Cu3(P2O7)2 [P-1, triclinic] | DFT (r2SCAN) | volume 11.5 Å^3/atom
Ir3PtB3 [R-3] | DFT (r2SCAN) | volume 12.4 Å^3/atom
NbSn [Cmcm, orthorhombic] | DFT (r2SCAN) | volume 20.6 Å^3/atom
Ti2Ni2Zn [Immm, orthorhombic] | DFT (r2SCAN) | volume 13.7 Å^3/atom
SrCrO(AsO4) [C2/c] | r²SCAN+U | volume 12.6 Å^3/atom
YRhPtIn [F-43m] | DFT (r2SCAN) | volume 18.6 Å^3/atom
Rb4La3YS8 [R-3m] | r²SCAN+rVV10 | volume 29.5 Å^3/atom
SrPdP2 [Cmcm, orthorhombic] | DFT (r2SCAN) | volume 19.7 Å^3/atom
KBe2GaCl6 [C2/c, monoclinic] | r²SCAN+rVV10 | volume 23.0 Å^3/atom
BaPdAgSb2 [P4/nmm, tetragonal] | r²SCAN+rVV10 | volume 25.6 Å^3/atom
Tm5Ir3 [P4/ncc, tetragonal] | DFT (r2SCAN) | volume 22.2 Å^3/atom
Rb2K4AuO [P1, triclinic] | DFT (r2SCAN) | volume 47.7 Å^3/atom
Sc6Pt5Sn [P2/m] | DFT (r2SCAN) | volume 18.5 Å^3/atom
C16H13Cl2N3S [C2/c] | r²SCAN+rVV10 | volume 10.7 Å^3/atom
Mg3PtAl3Ge2 [P-62m] | DFT (r2SCAN) | volume 17.5 Å^3/atom
BaSr2Ca2 [P4/mbm] | DFT (r2SCAN) | volume 54.4 Å^3/atom